Computed values

PET-OMat-S (machine-learned potential) gives Pb10Mg2Te3Se6S3 in I4/mmm (remark: doubtful: the cell and its end members may not have kept one structure) an E_mix (ref. Pb5MgSe3S3 and Pb5MgTe3Se3, both P4/mmm) of 7.664 meV atom⁻¹.